{"compound": "amorphous InZnO_x (In/Zn = 1/1)", "system": "O atom (bonded to 2 In and 2 Zn; 2.69 Å from the defect) at an O vacancy (charge 0; the missing O was bonded to 4 In; nearest metals In at 1.7 Å, In at 2.2 Å, In at 2.3 Å, In at 2.6 Å and Zn at 3.1 Å)", "method": "LAK on r2SCAN geometries", "remark": "such values missed their lab check; a learned potential made the glass; includes a lasting rearrangement of the glass; the sign means little, as η is near 1", "¹⁷O NMR quadrupolar coupling parameter C_Q [MHz]": -2.43}
{"compound": "bare TiN(100) surface", "system": "O atom (in C5H2F5O2; bonded to H and C, and to Ti of the surface; donating an H bond to O) of reacted hexafluoroacetylacetone (enol) (split into C5H2F5O2 (on Ti) and F (on Ti)), coverage 0.86 × 10¹⁴ cm⁻²", "method": "r2SCAN+rVV10", "remark": "other products may be lower", "r(O-H) [Å]": 1.00, "r(O-C) [Å]": 1.38, "O–Ti bond length to the surface [Å]": 2.24, "H···A contact length of the donated hydrogen bond (A = O) [Å]": 1.64, "z − z(top heavy atom of the adsorbate-free surface) [Å]": 2.1}
{"compound": "gas-phase DEA pathway of P(OH)2 with P(OH)⁻ as the ionic fragment and OH as the neutral fragment", "method": "CCSD(T)//ωB97X-D3(BJ)", "remark": "not checked against measurements", "thermodynamic threshold (T = 0 K) [eV]": 3.45}
{"compound": "amorphous HfOF2", "system": "reaction HfCl2* + F* + SiCl4(g) → HfCl3* + SiFCl3(g) at a top Hf atom (originally bonded to 6 F), lateral cell area of 1.39 nm²", "method": "RPBE//r2SCAN+rVV10", "remark": "not checked against measurements; one site of one small amorphous model", "ligand-uptake reaction energy [eV]": 0.12}